crystal	space group	method	result
monoclinic CrV2O6	#7	r2SCAN	formation energy -2.52 eV per atom
AgBaCuO4	C2/m	r2SCAN	calculated least direct gap 1.39 eV
BaZn2Ga2N4	Cm	r²SCANh	calculated band gap 2.39 eV
hexagonal Pr3ScBi5	#193	r2SCAN	shear modulus 27 GPa; Young's modulus 70 GPa